Computed values

Q: What does r²SCAN give for Sr3Ga8 (Immm)?
A: The elastic stiffness constant C44 is 35.9 GPa, the elastic stiffness constant C55 is 47.0 GPa and the elastic stiffness constant C66 is 33.2 GPa.

Q: What does r2SCAN+rVV10 give for HgMnTe2 (R3m)?
A: The Mn–Te nearest-neighbor distance is 2.72 Å and the Hg–Te nearest-neighbor distance is 3.38 Å.

Q: What does r²SCAN give for CoPt2Sn4 (R-3m)?
A: The volume per atom is 21 A^3/atom.

Task: estimate the r²SCAN result for NbNi12Ge3 (P4/mmm).
Answer: σ_abs/V for a small spherical nanoparticle in water at λ = 400–700 nm 13 μm²/μm³ and σ_abs/V for a small spherical nanoparticle in water at λ = 700–1350 nm 2.5 μm²/μm³